Relaxed structures from a DFT study of Zr at the coincidence interface of Ru(0001) with Si-terminated 3C-SiC(111)

They can include metastable forms and reference structures, such as a clean host or a free molecule. Learned potentials proposed many of the starting structures, and made any amorphous part.

A periodic cell (C36Ru83Si36Zr), relaxed in r2SCAN with the first 30 atoms held:
156
Lattice="8.1126 4.6838 0 -8.1126 4.6838 0 0 0 25.0647" pbc="T T T"
Si 0.049 0.054 21.236
Si -2.673 1.611 21.236
Si 2.736 1.611 21.236
Si -5.365 3.158 21.236
Si 0.044 3.159 21.236
Si 5.453 3.158 21.236
Si -2.655 4.737 21.236
Si 2.754 4.737 21.236
Si 0.032 6.295 21.236
C 0.943 1.608 21.711
C -1.761 6.291 21.711
C 3.647 6.291 21.711
C -1.761 3.169 21.886
C 3.648 3.169 21.886
C -4.466 4.73 21.921
C 0.943 4.73 21.921
C 6.351 4.73 21.921
C 0.943 7.853 21.886
Ru -1.768 1.61 23.75
Ru 0.943 1.608 23.803
Ru -5.817 3.943 23.75
Ru -0.408 3.943 23.75
Ru 5 3.943 23.75
Ru -3.108 3.953 23.75
Ru 2.301 3.953 23.75
Ru -4.472 6.295 23.75
Ru -1.761 6.291 23.803
Ru 0.937 6.294 23.75
Ru 3.647 6.291 23.803
Ru -0.404 8.637 23.75
Ru -3.105 2.396 0.763
Ru -0.418 2.392 0.762
Ru 2.303 2.396 0.762
Ru -7.167 4.722 0.763
Ru -4.466 4.732 0.77
Ru -1.759 4.72 0.764
Ru 0.943 4.731 0.77
Ru 3.65 4.72 0.764
Ru 6.352 4.732 0.77
Ru -3.123 7.076 0.764
Ru -0.4 7.08 0.764
Ru 2.285 7.076 0.763
Ru -1.761 1.607 2.883
Ru 0.944 1.608 2.92
Ru -0.407 3.949 2.886
Ru 5.001 3.949 2.886
Ru -5.816 3.951 2.884
Ru -3.113 3.953 2.884
Ru 2.294 3.952 2.883
Ru -4.467 6.291 2.885
Ru -1.761 6.292 2.899
Ru 0.942 6.291 2.885
Ru 3.647 6.293 2.899
Ru -0.409 8.638 2.884
Ru -3.114 2.391 5.021
Ru -0.414 2.393 5.025
Ru 2.299 2.391 5.025
Ru -7.172 4.726 5.026
Ru -4.467 4.732 5.045
Ru -1.766 4.73 5.023
Ru 0.942 4.731 5.045
Ru 3.648 4.73 5.021
Ru 6.352 4.731 5.044
Ru -3.113 7.077 5.022
Ru -0.408 7.071 5.022
Ru 2.293 7.073 5.021
Ru -1.762 1.607 7.153
Ru 0.943 1.61 7.178
Ru -3.117 3.948 7.173
Ru -5.812 3.954 7.154
Ru -0.411 3.963 7.157
Ru 2.293 3.954 7.153
Ru 5 3.958 7.174
Ru -4.453 6.293 7.156
Ru -1.761 6.294 7.169
Ru 0.949 6.293 7.173
Ru 3.647 6.293 7.168
Ru -0.416 8.626 7.157
Ru -0.408 2.4 9.247
Ru 2.302 2.387 9.246
Ru -7.177 4.729 9.247
Ru -3.126 2.394 9.268
Ru -4.478 4.75 9.294
Ru -1.776 4.74 9.283
Ru 0.937 4.713 9.295
Ru 3.656 4.742 9.27
Ru 6.374 4.738 9.294
Ru -3.099 7.085 9.283
Ru -0.407 7.058 9.282
Ru 2.299 7.063 9.27
Ru -1.856 1.617 11.336
Ru -5.773 3.869 11.336
Ru 2.347 4.029 11.336
Ru -0.405 3.943 11.363
Ru 5.026 3.919 11.352
Ru -3.096 3.991 11.351
Ru -4.474 6.298 11.363
Ru 0.901 6.29 11.352
Ru -0.403 8.64 11.363
Ru -1.763 6.294 11.451
Ru 3.646 6.293 11.457
Zr 0.941 1.607 11.712
Si -2.601 1.603 13.673
Si -5.396 3.222 13.673
Si 5.423 3.22 13.674
Si -0.023 3.287 13.71
Si -2.696 4.679 13.673
Si 2.711 4.676 13.673
Si -5.233 6.286 13.709
Si 0.1 6.285 13.673
Si -0.03 9.298 13.709
C 0.942 1.606 14.177
C -1.762 6.29 14.22
C 3.646 6.29 14.221
C -1.777 3.173 14.395
C 3.659 3.178 14.395
C -4.456 4.717 14.403
C 0.947 4.744 14.403
C 6.335 4.725 14.403
C 0.945 7.835 14.395
Si 0.942 1.607 16.155
Si -1.768 3.17 16.248
Si 3.652 3.172 16.248
Si -1.762 6.29 16.18
Si 3.647 6.29 16.181
Si 0.944 7.845 16.248
Si -4.462 4.724 16.252
Si 0.945 4.735 16.253
Si 6.344 4.728 16.252
C -0.844 1.608 16.831
C -3.572 3.152 16.848
C 1.837 3.153 16.831
C -6.278 4.742 16.831
C -0.869 4.742 16.841
C 4.538 4.744 16.848
C -3.549 6.291 16.841
C 1.861 6.292 16.848
C -0.867 7.838 16.841
Si -0.848 1.608 18.721
Si -3.57 3.158 18.73
Si 1.838 3.157 18.722
Si -6.276 4.74 18.722
Si -0.866 4.739 18.727
Si 4.542 4.739 18.731
Si -3.553 6.291 18.727
Si 1.856 6.292 18.73
Si -0.865 7.843 18.727
C 0.03 0.031 19.339
C -2.642 1.605 19.341
C 2.764 1.605 19.339
C -5.376 3.188 19.341
C 0.034 3.186 19.339
C 5.442 3.186 19.341
C -2.675 4.714 19.341
C 2.733 4.712 19.341
C 0.061 6.289 19.341

A periodic cell (C36Ru83Si36Zr), relaxed in r2SCAN with the first 30 atoms held:
156
Lattice="8.1126 4.6838 0 -8.1126 4.6838 0 0 0 25.0647" pbc="T T T"
Si 0.049 0.054 21.236
Si -2.673 1.611 21.236
Si 2.736 1.611 21.236
Si -5.365 3.158 21.236
Si 0.044 3.159 21.236
Si 5.453 3.158 21.236
Si -2.655 4.737 21.236
Si 2.754 4.737 21.236
Si 0.032 6.295 21.236
C 0.943 1.608 21.711
C -1.761 6.291 21.711
C 3.647 6.291 21.711
C -1.761 3.169 21.886
C 3.648 3.169 21.886
C -4.466 4.73 21.921
C 0.943 4.73 21.921
C 6.351 4.73 21.921
C 0.943 7.853 21.886
Ru -1.768 1.61 23.75
Ru 0.943 1.608 23.803
Ru -5.817 3.943 23.75
Ru -0.408 3.943 23.75
Ru 5 3.943 23.75
Ru -3.108 3.953 23.75
Ru 2.301 3.953 23.75
Ru -4.472 6.295 23.75
Ru -1.761 6.291 23.803
Ru 0.937 6.294 23.75
Ru 3.647 6.291 23.803
Ru -0.404 8.637 23.75
Ru -3.11 2.404 0.765
Ru -0.425 2.401 0.761
Ru 2.297 2.405 0.763
Ru -7.173 4.728 0.762
Ru -4.471 4.739 0.77
Ru -1.763 4.726 0.763
Ru 0.935 4.738 0.769
Ru 3.644 4.727 0.765
Ru 6.346 4.738 0.769
Ru -3.129 7.085 0.765
Ru -0.406 7.088 0.765
Ru 2.279 7.085 0.765
Ru -1.774 1.626 2.883
Ru 0.932 1.628 2.905
Ru -5.831 3.968 2.885
Ru -3.125 3.969 2.887
Ru -0.422 3.967 2.904
Ru 2.282 3.968 2.884
Ru 4.988 3.967 2.889
Ru -4.48 6.31 2.885
Ru -1.772 6.31 2.9
Ru 0.929 6.308 2.887
Ru 3.636 6.311 2.899
Ru -0.42 8.653 2.886
Ru -3.131 2.42 5.035
Ru -0.431 2.418 5.026
Ru 2.278 2.419 5.032
Ru -7.19 4.755 5.02
Ru -4.488 4.76 5.043
Ru -1.784 4.755 5.026
Ru 0.922 4.761 5.046
Ru 3.629 4.756 5.023
Ru 6.33 4.758 5.04
Ru -3.137 7.106 5.025
Ru -0.426 7.102 5.035
Ru 2.274 7.107 5.024
Ru -1.784 1.657 7.149
Ru 0.927 1.651 7.161
Ru -5.853 3.995 7.165
Ru -3.147 3.981 7.159
Ru -0.441 3.989 7.185
Ru 2.274 3.973 7.155
Ru 4.967 3.989 7.168
Ru -4.49 6.345 7.174
Ru -1.782 6.342 7.155
Ru 0.921 6.346 7.159
Ru 3.625 6.334 7.176
Ru -0.428 8.663 7.175
Ru 6.329 4.779 9.245
Ru -3.134 2.442 9.299
Ru -0.421 2.413 9.268
Ru 2.22 2.435 9.302
Ru -7.212 4.804 9.275
Ru -4.513 4.793 9.262
Ru -1.819 4.788 9.261
Ru 0.923 4.787 9.255
Ru 3.611 4.79 9.267
Ru -3.132 7.126 9.294
Ru -0.447 7.099 9.314
Ru 2.282 7.131 9.279
Ru -1.863 1.595 11.336
Ru 2.34 4.043 11.339
Ru 4.979 3.994 11.342
Ru -4.538 6.338 11.332
Ru -0.427 8.729 11.337
Ru -5.836 3.975 11.354
Ru -3.197 4.031 11.354
Ru 0.898 6.384 11.353
Ru 3.616 6.353 11.43
Zr -0.47 4.024 11.487
Ru -1.842 6.438 11.467
Ru 0.907 1.688 11.917
Si -2.59 1.562 13.646
Si -5.368 3.182 13.65
Si 2.751 4.649 13.648
Si 5.437 3.199 13.659
Si -2.679 4.668 13.661
Si -5.245 6.243 13.68
Si 0.11 6.264 13.663
Si 0.023 9.288 13.678
Si 0.121 3.056 13.903
C -1.745 6.267 14.228
C 3.67 6.259 14.224
C 1.017 1.482 14.29
C -1.714 3.135 14.344
C 3.669 3.139 14.374
C -4.433 4.682 14.384
C 0.962 4.677 14.364
C 6.37 4.7 14.379
C 0.972 7.802 14.377
Si 0.98 1.549 16.224
Si -1.738 3.148 16.234
Si 3.667 3.144 16.233
Si -4.44 4.699 16.241
Si 0.958 4.703 16.243
Si 6.366 4.703 16.235
Si -1.749 6.274 16.175
Si 3.666 6.263 16.167
Si 0.962 7.818 16.236
C -0.825 1.583 16.83
C -3.545 3.127 16.828
C 1.855 3.126 16.833
C -0.852 4.721 16.83
C 4.557 4.718 16.833
C -3.535 6.268 16.835
C 1.876 6.261 16.831
C -0.848 7.818 16.834
C -6.247 4.697 16.851
Si -0.84 1.593 18.726
Si -3.553 3.142 18.722
Si 1.851 3.144 18.727
Si -6.259 4.716 18.735
Si -0.856 4.725 18.724
Si 4.553 4.723 18.722
Si -3.544 6.277 18.724
Si 1.865 6.273 18.723
Si -0.854 7.829 18.723
C -2.634 1.591 19.337
C -5.361 3.167 19.336
C 0.043 3.174 19.335
C 5.452 3.173 19.336
C -8.072 4.702 19.337
C -2.665 4.702 19.336
C 2.744 4.7 19.337
C -5.339 6.274 19.338
C 0.07 6.276 19.336

A periodic cell (C36Ru83Si36Zr), relaxed in r2SCAN with the first 30 atoms held:
156
Lattice="8.1126 4.6838 0 -8.1126 4.6838 0 0 0 25.0647" pbc="T T T"
Si 0.049 0.054 21.236
Si -2.673 1.611 21.236
Si 2.736 1.611 21.236
Si -5.365 3.158 21.236
Si 0.044 3.159 21.236
Si 5.453 3.158 21.236
Si -2.655 4.737 21.236
Si 2.754 4.737 21.236
Si 0.032 6.295 21.236
C 0.943 1.608 21.711
C -1.761 6.291 21.711
C 3.647 6.291 21.711
C -1.761 3.169 21.886
C 3.648 3.169 21.886
C -4.466 4.73 21.921
C 0.943 4.73 21.921
C 6.351 4.73 21.921
C 0.943 7.853 21.886
Ru -1.768 1.61 23.75
Ru 0.943 1.608 23.803
Ru -5.817 3.943 23.75
Ru -0.408 3.943 23.75
Ru 5 3.943 23.75
Ru -3.108 3.953 23.75
Ru 2.301 3.953 23.75
Ru -4.472 6.295 23.75
Ru -1.761 6.291 23.803
Ru 0.937 6.294 23.75
Ru 3.647 6.291 23.803
Ru -0.404 8.637 23.75
Ru -3.103 2.397 0.764
Ru -0.419 2.393 0.772
Ru 2.305 2.397 0.762
Ru -7.166 4.719 0.763
Ru -4.462 4.73 0.769
Ru -1.759 4.719 0.765
Ru 0.946 4.729 0.769
Ru 3.651 4.719 0.765
Ru 6.355 4.731 0.769
Ru -3.121 7.076 0.767
Ru -0.398 7.081 0.764
Ru 2.287 7.076 0.767
Ru -1.759 1.607 2.895
Ru 0.947 1.608 2.909
Ru -5.812 3.948 2.887
Ru -0.406 3.95 2.896
Ru 5.001 3.948 2.888
Ru -3.109 3.951 2.896
Ru 2.297 3.951 2.894
Ru -4.461 6.291 2.887
Ru -1.758 6.293 2.901
Ru 0.945 6.294 2.887
Ru 3.649 6.292 2.901
Ru -0.406 8.637 2.895
Ru -3.116 2.397 5.021
Ru 2.312 2.397 5.018
Ru -7.168 4.714 5.019
Ru -1.769 4.731 5.021
Ru 0.958 4.736 5.033
Ru 3.648 4.726 5.032
Ru 6.357 4.717 5.032
Ru -3.111 7.074 5.032
Ru -0.401 7.074 5.032
Ru 2.298 7.074 5.03
Ru -0.405 2.39 5.056
Ru -4.459 4.728 5.052
Ru -1.772 1.601 7.131
Ru 0.971 1.598 7.131
Ru -0.408 3.979 7.138
Ru -3.097 3.933 7.187
Ru 2.293 3.937 7.187
Ru -5.812 3.95 7.17
Ru 4.995 3.955 7.173
Ru -4.451 6.294 7.169
Ru -1.754 6.297 7.178
Ru 0.955 6.3 7.177
Ru 3.655 6.29 7.182
Ru -0.401 8.637 7.186
Ru -3.135 2.377 9.322
Ru 2.341 2.376 9.299
Ru -7.152 4.707 9.3
Ru -4.462 4.733 9.286
Ru 3.642 4.738 9.299
Ru 6.341 4.7 9.288
Ru -1.785 4.762 9.307
Ru 0.972 4.763 9.299
Ru -3.103 7.076 9.302
Ru -0.408 7.064 9.301
Ru 2.312 7.079 9.301
Zr -0.381 2.397 9.415
Ru -5.773 3.933 11.362
Ru 5.009 3.926 11.359
Ru -3.082 3.974 11.368
Ru 2.298 3.975 11.36
Ru -4.472 6.274 11.36
Ru 0.911 6.308 11.364
Ru -0.393 8.681 11.351
Ru -1.829 1.553 11.466
Ru -0.39 4.023 11.466
Ru -1.759 6.303 11.477
Ru 3.634 6.28 11.488
Ru 1.013 1.563 11.773
Si -2.632 1.617 13.722
Si -5.398 3.219 13.67
Si 0.006 3.212 13.698
Si 5.419 3.217 13.667
Si -2.692 4.68 13.669
Si 2.702 4.678 13.668
Si -5.301 6.283 13.683
Si 0.093 6.283 13.671
Si -0.004 9.359 13.678
C 0.94 1.603 14.224
C -1.764 6.292 14.22
C 3.631 6.29 14.228
C -1.769 3.17 14.393
C 3.643 3.168 14.368
C -4.465 4.725 14.381
C 0.938 4.729 14.386
C 6.338 4.731 14.38
C 0.937 7.851 14.367
Si 0.94 1.605 16.178
Si -1.766 3.171 16.249
Si 3.644 3.168 16.231
Si -4.467 4.729 16.238
Si 0.938 4.73 16.241
Si 6.345 4.73 16.241
Si -1.764 6.292 16.175
Si 3.638 6.29 16.183
Si 0.938 7.852 16.231
C -0.848 1.607 16.834
C -3.576 3.155 16.838
C 1.835 3.155 16.83
C -6.279 4.741 16.83
C -0.871 4.744 16.838
C 4.535 4.741 16.834
C -3.553 6.292 16.832
C 1.852 6.293 16.836
C -0.869 7.841 16.832
Si -0.851 1.607 18.725
Si -3.572 3.16 18.726
Si 1.838 3.159 18.722
Si -6.276 4.739 18.722
Si -0.868 4.74 18.726
Si 4.54 4.738 18.724
Si -3.556 6.292 18.722
Si 1.851 6.293 18.724
Si -0.867 7.844 18.723
C 0.029 0.031 19.337
C -2.645 1.605 19.337
C 2.763 1.605 19.336
C -5.377 3.187 19.338
C 0.033 3.187 19.337
C 5.441 3.186 19.337
C -2.676 4.715 19.338
C 2.732 4.715 19.337
C 0.058 6.29 19.338

A periodic cell (C36Ru83Si36Zr), relaxed in r2SCAN with the first 30 atoms held:
156
Lattice="8.1126 4.6838 0 -8.1126 4.6838 0 0 0 25.0647" pbc="T T T"
Si 0.049 0.054 21.236
Si -2.673 1.611 21.236
Si 2.736 1.611 21.236
Si -5.365 3.158 21.236
Si 0.044 3.159 21.236
Si 5.453 3.158 21.236
Si -2.655 4.737 21.236
Si 2.754 4.737 21.236
Si 0.032 6.295 21.236
C 0.943 1.608 21.711
C -1.761 6.291 21.711
C 3.647 6.291 21.711
C -1.761 3.169 21.886
C 3.648 3.169 21.886
C -4.466 4.73 21.921
C 0.943 4.73 21.921
C 6.351 4.73 21.921
C 0.943 7.853 21.886
Ru -1.768 1.61 23.75
Ru 0.943 1.608 23.803
Ru -5.817 3.943 23.75
Ru -0.408 3.943 23.75
Ru 5 3.943 23.75
Ru -3.108 3.953 23.75
Ru 2.301 3.953 23.75
Ru -4.472 6.295 23.75
Ru -1.761 6.291 23.803
Ru 0.937 6.294 23.75
Ru 3.647 6.291 23.803
Ru -0.404 8.637 23.75
Ru -3.106 2.396 0.761
Ru -0.419 2.393 0.764
Ru 2.304 2.395 0.762
Ru -7.166 4.721 0.762
Ru -4.465 4.731 0.777
Ru -1.759 4.721 0.763
Ru 0.944 4.731 0.771
Ru 3.649 4.72 0.765
Ru 6.352 4.732 0.771
Ru -3.123 7.075 0.762
Ru -0.4 7.079 0.763
Ru 2.287 7.077 0.763
Ru -1.76 1.607 2.884
Ru 0.945 1.608 2.909
Ru -5.816 3.95 2.894
Ru -3.113 3.952 2.892
Ru -0.406 3.95 2.887
Ru 2.295 3.954 2.885
Ru 5.002 3.952 2.885
Ru -4.465 6.292 2.893
Ru -1.762 6.292 2.909
Ru 0.942 6.29 2.885
Ru 3.648 6.294 2.909
Ru -0.411 8.636 2.883
Ru -3.111 2.38 5.016
Ru -0.41 2.391 5.029
Ru 2.288 2.396 5.017
Ru -7.181 4.734 5.016
Ru -1.753 4.734 5.018
Ru 0.942 4.731 5.044
Ru 3.644 4.73 5.029
Ru 6.351 4.731 5.042
Ru -3.106 7.08 5.016
Ru -0.407 7.072 5.028
Ru 2.292 7.063 5.017
Ru -4.466 4.731 5.064
Ru -5.845 3.943 7.124
Ru -3.091 3.931 7.124
Ru -4.457 6.323 7.124
Ru -1.746 1.609 7.167
Ru 0.955 1.609 7.186
Ru 2.295 3.948 7.177
Ru -0.409 3.954 7.177
Ru 4.994 3.964 7.168
Ru -1.767 6.285 7.186
Ru 0.947 6.294 7.177
Ru 3.644 6.304 7.186
Ru -0.415 8.623 7.167
Ru -3.096 2.34 9.289
Ru -0.401 2.394 9.294
Ru 2.274 2.408 9.314
Ru -7.221 4.743 9.289
Ru -1.734 4.741 9.314
Ru 0.944 4.734 9.299
Ru 3.64 4.736 9.293
Ru 6.353 4.733 9.295
Ru 2.292 7.046 9.314
Ru -3.077 7.114 9.29
Ru -0.409 7.066 9.294
Zr -4.465 4.733 9.396
Ru -1.787 1.604 11.362
Ru -5.855 3.899 11.448
Ru -3.046 3.944 11.448
Ru -0.376 3.913 11.365
Ru 5.022 3.933 11.362
Ru 2.316 3.998 11.365
Ru 0.895 6.288 11.366
Ru -4.49 6.357 11.448
Ru -0.401 8.665 11.361
Ru 0.965 1.604 11.486
Ru -1.775 6.276 11.483
Ru 3.641 6.314 11.486
Si -2.61 1.601 13.674
Si -5.369 3.206 13.702
Si 0.018 3.217 13.678
Si 5.427 3.218 13.673
Si -8.104 4.686 13.674
Si -2.696 4.71 13.703
Si 2.713 4.687 13.679
Si -5.335 6.273 13.702
Si 0.093 6.285 13.678
C 0.93 1.606 14.241
C -1.758 6.302 14.241
C 3.653 6.282 14.241
C -1.764 3.174 14.364
C 3.642 3.164 14.364
C -4.467 4.73 14.405
C 0.942 4.73 14.382
C 6.35 4.729 14.381
C 0.948 7.851 14.364
Si 0.937 1.607 16.186
Si -1.763 3.17 16.233
Si 3.646 3.167 16.232
Si 0.942 4.73 16.239
Si 6.351 4.73 16.238
Si -1.76 6.296 16.186
Si 3.649 6.287 16.186
Si 0.944 7.852 16.232
Si -4.466 4.73 16.255
C -0.851 1.61 16.836
C -3.569 3.154 16.839
C 1.837 3.156 16.835
C -6.279 4.741 16.839
C -0.869 4.742 16.835
C 4.541 4.737 16.836
C -3.55 6.294 16.839
C 1.858 6.292 16.835
C -0.863 7.843 16.836
Si -0.852 1.609 18.725
Si -3.568 3.159 18.726
Si 1.84 3.16 18.724
Si -6.276 4.738 18.727
Si -0.866 4.738 18.724
Si 4.543 4.736 18.725
Si -3.554 6.293 18.726
Si 1.854 6.292 18.724
Si -0.863 7.845 18.725
C 0.029 0.032 19.34
C -2.645 1.604 19.34
C 2.764 1.605 19.339
C -5.375 3.186 19.339
C 0.034 3.186 19.338
C 5.444 3.186 19.34
C -2.674 4.715 19.339
C 2.734 4.715 19.338
C 0.06 6.289 19.338

A slab (C36Ru83Si36Zr, net moment 8.7 μB), relaxed in r2SCAN with the first 30 atoms held:
156
Lattice="8.1126 4.6838 0 -8.1126 4.6838 0 0 0 35.72" pbc="T T F"
Si 0.049 0.054 14.022
Si -2.673 1.611 14.022
Si 2.736 1.611 14.022
Si -5.365 3.158 14.022
Si 0.044 3.159 14.022
Si 5.453 3.158 14.022
Si -2.655 4.737 14.022
Si 2.754 4.737 14.022
Si 0.032 6.295 14.022
C 0.943 1.608 14.496
C -1.761 6.291 14.496
C 3.647 6.291 14.496
C -1.761 3.169 14.671
C 3.648 3.169 14.671
C -4.466 4.73 14.707
C 0.943 4.73 14.707
C 6.351 4.73 14.707
C 0.943 7.853 14.671
Ru -1.768 1.61 16.535
Ru -5.817 3.943 16.535
Ru -0.408 3.943 16.535
Ru 5 3.943 16.535
Ru -3.108 3.953 16.535
Ru 2.301 3.953 16.535
Ru -4.472 6.295 16.535
Ru 0.937 6.294 16.535
Ru -0.404 8.637 16.535
Ru 0.943 1.608 16.589
Ru -1.761 6.291 16.589
Ru 3.647 6.291 16.589
Si 0.041 0.045 6.496
Si -2.661 1.608 6.496
Si 2.747 1.607 6.496
Si -5.367 3.17 6.496
Si 0.041 3.17 6.496
Si 5.45 3.17 6.496
Si -2.663 4.729 6.496
Si 2.745 4.729 6.496
Si 0.043 6.291 6.496
C 0.943 1.608 7.087
C -1.761 3.169 7.092
C 3.647 3.169 7.092
C -4.465 4.73 7.093
C 0.943 4.73 7.093
C 6.352 4.73 7.093
C -1.761 6.292 7.087
C 3.647 6.291 7.087
C 0.943 7.853 7.092
Si 0.943 1.608 8.991
Si -1.761 3.169 8.998
Si 3.647 3.169 8.998
Si -4.465 4.73 8.999
Si 0.943 4.73 8.999
Si 6.352 4.73 8.999
Si -1.761 6.292 8.992
Si 3.647 6.291 8.992
Si 0.943 7.853 8.998
C -0.856 1.608 9.606
C -3.565 3.165 9.605
C 1.843 3.165 9.605
C -6.271 4.733 9.606
C -0.862 4.733 9.606
C 4.546 4.733 9.606
C -3.56 6.292 9.606
C 1.849 6.292 9.606
C -0.861 7.849 9.606
Si -0.856 1.608 11.505
Si -3.565 3.166 11.505
Si 1.843 3.166 11.505
Si -6.27 4.733 11.506
Si -0.862 4.733 11.506
Si 4.547 4.733 11.506
Si -3.56 6.292 11.506
Si 1.848 6.292 11.506
Si -0.861 7.85 11.506
C 0.032 0.034 12.114
C -2.647 1.605 12.114
C 2.761 1.605 12.114
C -5.373 3.183 12.114
C 0.036 3.183 12.114
C 5.444 3.183 12.114
C -2.672 4.718 12.114
C 2.736 4.718 12.114
C 0.057 6.289 12.114
Ru -3.105 2.395 18.618
Ru -0.419 2.391 18.616
Ru 2.302 2.394 18.615
Ru -7.168 4.72 18.616
Ru -4.467 4.73 18.621
Ru -1.76 4.718 18.618
Ru 0.942 4.729 18.621
Ru 3.648 4.718 18.618
Ru 6.35 4.73 18.621
Ru -3.125 7.076 18.618
Ru -0.401 7.079 18.618
Ru 2.284 7.076 18.618
Ru -1.761 1.604 20.743
Ru -5.821 3.949 20.744
Ru -3.117 3.948 20.745
Ru -0.411 3.947 20.745
Ru 2.29 3.947 20.743
Ru 4.997 3.948 20.746
Ru -4.469 6.288 20.744
Ru 0.941 6.289 20.745
Ru -0.412 8.634 20.743
Ru 0.94 1.606 20.778
Ru -1.764 6.29 20.757
Ru 3.644 6.29 20.757
Ru -3.117 2.386 22.887
Ru -0.416 2.386 22.892
Ru 2.292 2.386 22.891
Ru -7.175 4.725 22.892
Ru -4.472 4.728 22.907
Ru -1.766 4.725 22.888
Ru 0.938 4.726 22.907
Ru 3.642 4.726 22.888
Ru 6.348 4.728 22.906
Ru -3.12 7.07 22.888
Ru -0.413 7.07 22.887
Ru 2.289 7.071 22.888
Ru -1.765 1.603 25.02
Ru -5.823 3.949 25.02
Ru -3.12 3.947 25.029
Ru -0.412 3.945 25.02
Ru 2.288 3.945 25.02
Ru 4.996 3.947 25.029
Ru -4.473 6.287 25.02
Ru -1.767 6.288 25.02
Ru 0.937 6.286 25.029
Ru 3.641 6.288 25.02
Ru -0.415 8.633 25.02
Ru 0.937 1.604 25.056
Ru -3.123 2.39 27.147
Ru -1.772 4.73 27.148
Ru 3.651 4.73 27.147
Ru -3.111 7.076 27.147
Ru -0.412 7.062 27.147
Ru 2.29 7.063 27.148
Ru -0.406 2.382 27.172
Ru 2.284 2.382 27.171
Ru -7.174 4.735 27.172
Ru -4.482 4.735 27.174
Ru 0.939 4.713 27.174
Ru 6.36 4.735 27.174
Ru -1.831 1.6 29.215
Ru -5.785 3.896 29.215
Ru -3.116 3.946 29.207
Ru 4.995 3.947 29.209
Ru -0.439 4.005 29.215
Ru 2.319 4.004 29.214
Ru -4.405 6.284 29.214
Ru -1.767 6.288 29.214
Ru 0.94 6.29 29.207
Ru 3.641 6.287 29.215
Ru -0.451 8.576 29.215
Zr 0.935 1.603 29.619
